Calculated properties

Task: estimate the r²SCAN result for Co4IrNiAl6 [No. 99] (remark: doubtful).
Answer: atomic volume 11.8 Å^3/atom

Task: estimate the PBEsol result for Ag8Al3Ga3 [No. 6] (ordered, space group Pm, 42% unlike pairs).
Answer: atomic volume 16.4 Å^3/atom